[HISS] tetragonal Cu2SrAsSb [P4/nmm]: electronic DOS in a window of about ±0.4 eV centered on the Fermi energy = 0.267 states/eV per atom
[r2SCAN] tetragonal ZnRh2Ge [P4/mmm], (110) facet, slab thickness = 8.5 Å (remark: doubtful): electronic DOS in a window of about ±0.2 eV centered on the Fermi energy = 0.414 states/eV per atom
[r2SCAN] monoclinic RuY3I3 [P21/m], La_Y (12-fold site), 1 of 12 replaced: lattice parameter along the a axis = 8.908 Å, cell length b = 4.281 Å, c = 12.18 Å, mean dopant–nearest-neighbour distance = 2.478 Å, change in average atomic volume = 1.486 %
[r2SCAN] tetragonal CoIr2Mo [I4/mmm], (100) facet, slab thickness = 7.6 Å: electronic DOS in a window of about ±0.2 eV centered on the Fermi energy = 0.903 states/eV per atom, spin polarisation in the vicinity of the Fermi level = 0.85 %, maximum site-projected spin moment = 2.064 Bohr magnetons
[PBEsol] triclinic W6Lu3LaO24 [P1]: formation energy = -2.66 eV/atom
[r2SCAN+rVV10] cubic NiCr3 [Pm-3n]: electronic DOS in a window of about ±0.4 eV centered on the Fermi energy = 1.335 states/eV per atom
[HISS] tetragonal Zn2CdO3 [I-4m2], (100) facet, slab thickness = 9.9 Å: E_vac − E_VBM = 6.93 eV
[rVV10] monoclinic In2BiSb3Te9 [Cm], isolated sheet, layer count 2: cleavage energy = 0.45 J/m^2